Computed values

* SnGeP4 (Pnma), temperature: 300, bands: hse06, carriers: holes, doping: 19: strained cells' stresses (r2SCAN+rVV10) longitudinal modulus, as AMSET was given it 53 GPa
* Rb6SeI (Amm2): DFT (r2SCAN) largest atomic moment 0.05 μB, magnetisation 0.00 T, size of the spin polarisation at Fermi level 0.0 %
* Y2CI (P63/mmc): DFT (PBE) net moment 0.0 μB/atom
* SrAu2O4 (I41/a): DFT (r2SCAN) share of the lattice thermal conductivity that is tunnelling between modes at 300 K by the Boltzmann equation in r2SCAN 1 %, ratio of the best direction's lattice thermal conductivity to the worst's at 300 K by the Boltzmann equation in r2SCAN 1.23, lattice thermal conductivity in its worst direction at 300 K by the Boltzmann equation in r2SCAN 13.65 W/(m K), mean width of the phonons, as a share of their frequency, in r2SCAN at 300 K 0.9 %, lattice thermal conductivity in its best direction at 300 K by the Boltzmann equation in r2SCAN 16.79 W/(m K), free path beyond which half of the heat is carried at 300 K by the Boltzmann equation in r2SCAN 83.0 nm